## AgCu2SbTe4 [I-42m], -1.5% biaxial strain in the (110) plane
vdW-DF-cx results
density of states within about 0.2 eV of the Fermi level: 0.222 states/eV per atom

## HfZnGa2 [P4/mmm, no. 123], at the lattice parameters of TiZnGa2
GGA-PBEsol results
resistivity at 300 K: 5.6 μΩ cm

## CuSnSb2 [Cmmm, no. 65]
PET-MAD-S 1.6 (machine-learned potential) results
remark: without LO-TO splitting
highest zone-center phonon: 193 cm-1

## Co3Al [Fm-3m, no. 225]
rev-vdW-DF2 results
lowest optical phonon at the zone centre (negative if imaginary): 236.5 cm⁻¹